| Compound | Space group | Case | Functional | Result | experiment |
|---|---|---|---|---|---|
| Ag2GeWO6 | R3, rhombohedral | - | r²SCAN | D_calc 7.44 g cm⁻³; energy relative to competing phases 65 meV/atom; energy of cohesion 4.93 eV per atom | - |
| AgCs3Ge4 | Pmmn, orthorhombic | - | r²SCAN | D_calc 4.46 g cm⁻³; energy relative to competing phases -34 meV/atom; energy of cohesion 2.83 eV per atom | - |
| Bi3TeI | R3m | - | vdW-DF-cx | D_calc 8.03 g cm⁻³; density of states at the Fermi energy 0.02 per eV per atom | - |
| BiHgLi | F-43m, cubic | - | r²SCAN | D_calc 8.45 g cm⁻³; energy of cohesion 1.66 eV per atom; density of states at the Fermi energy 0.107 per eV per atom | - |
| AuCs2 | Cmcm, orthorhombic | - | r²SCAN | D_calc 3.67 g cm⁻³; energy relative to competing phases 32 meV/atom; energy of cohesion 1.82 eV per atom; density of states at the Fermi energy 0.87 per eV per atom | - |
| Pb2CsS2F | Cm, monoclinic | - | r²SCAN | D_calc 6.15 g cm⁻³; energy of cohesion 3.55 eV per atom | - |
| CaTiO3 (calcium titanium trioxide) | R3c, rhombohedral | - | r²SCAN | D_calc 3.98 g cm⁻³; energy relative to competing phases 10 meV/atom; energy of cohesion 6.50 eV per atom | CaTiO3 (monoclinic): density = 4.02 g/cm³ |
| Ta2BS2 | P-3m1, trigonal | - | GGA-PBE | D_calc 7.88 g cm⁻³; energy relative to competing phases 37 meV/atom; energy of cohesion 6.68 eV per atom; density of states at the Fermi energy 0.30 per eV per atom | - |
| HgAu3Sr2 | P-6m2, hexagonal | - | r²SCAN | D_calc 10.16 g cm⁻³; density of states at the Fermi energy 0.467 per eV per atom | - |
| TaHgO3 | P-31m, trigonal | - | r2SCAN+D4 | D_calc 7.84 g cm⁻³ | - |
| BiPbPd3S2 | R-3m, rhombohedral | - | r²SCAN | D_calc 8.96 g cm⁻³; energy relative to competing phases 30 meV/atom; energy of cohesion 3.75 eV per atom; density of states at the Fermi energy 0.35 per eV per atom | - |
| Y2LiSi2 | P4/mbm, tetragonal | - | r²SCAN | D_calc 3.71 g cm⁻³; energy relative to competing phases 55 meV/atom; energy of cohesion 4.54 eV per atom; density of states at the Fermi energy 0.58 per eV per atom | - |
| KAgPo | P4/nmm | - | r2SCAN+rVV10 | D_calc 6.20 g cm⁻³; energy relative to competing phases 7 meV/atom; energy of cohesion 2.76 eV per atom | - |
| LaCdInGa2 | I-4m2 | - | r²SCAN | D_calc 7.32 g cm⁻³; energy relative to competing phases 19 meV/atom; energy of cohesion 3.13 eV per atom; density of states at the Fermi energy 0.46 per eV per atom | - |
| CaSmAlO4 | I4mm | - | r²SCAN | D_calc 5.81 g cm⁻³; energy relative to competing phases 7 meV/atom | - |
| Pt2TbLi | Fm-3m, cubic | - | GGA-PBEsol | D_calc 13.19 g cm⁻³; density of states at the Fermi energy 0.30 per eV per atom | - |
| KHg4 | I4/mmm | - | r²SCAN | D_calc 9.19 g cm⁻³; energy relative to competing phases 32 meV/atom; energy of cohesion 0.74 eV per atom; density of states at the Fermi energy 0.40 per eV per atom | - |
| zircon thorium orthogermanate | - | - | r²SCAN | D_calc 7.07 g cm⁻³; energy relative to competing phases -4 meV/atom; energy of cohesion 6.51 eV per atom | density = 7.08 g/cm³ (zircon (β), directly measured density) |
| NO3Br (bromine mononitrate) | P21, monoclinic | - | r2SCAN+D4 | D_calc 2.73 g cm⁻³; energy relative to competing phases 68 meV/atom | - |
| Nb3K4SbO12 | R-3m, rhombohedral | nonmagnetic calculation | r²SCAN | D_calc 4.91 g cm⁻³; energy of cohesion 5.49 eV per atom | - |
| BiPtTh | F-43m, cubic | - | GGA-PBEsol | D_calc 13.15 g cm⁻³; density of states at the Fermi energy 1.12 per eV per atom | - |
| CrO3 (chromic anhydride) | Ama2, orthorhombic | - | r2SCAN+rVV10 | D_calc 3.02 g cm⁻³; energy relative to competing phases 43 meV/atom; energy of cohesion 4.73 eV per atom | density = 2.8 g/cm³, cohesive energy = 4.4911 eV per atom (rhombic, 0 K) |
| SiO2 (silicon(IV) oxide) | I-42d, tetragonal | - | r2SCAN+rVV10 | D_calc 2.31 g cm⁻³; energy relative to competing phases 20 meV/atom; energy of cohesion 6.54 eV per atom | SiO2 (hexagonal): density = 2650 kg/m³ (298 K); SiO2 (phase not stated): cohesive energy = 1864.9 kJ/mol (standard enthalpy of atomization) |
| Ca2C2AsN3 | C2, monoclinic | - | optB86b-vdW | D_calc 2.34 g cm⁻³ | - |